First-principles data

A Zn atom (bonded to 4 O; 3.61 Å from the defect) at interstitial H (charge -1; as H on metal; nearest metals Zn at 1.7 Å, In at 1.9 Å, Ga at 2.9 Å, In at 3.1 Å and Ga at 3.5 Å) in a-InGaZnO4 model prepared by cooling at 270 K/ps was studied in LAK on r2SCAN geometries (remark: such values missed their lab check; a learned potential made the glass; usually not the lowest form at this charge; includes a lasting rearrangement of the glass), where its nuclear quadrupole coupling constant C_Q of ⁶⁷Zn equals 43.4 MHz.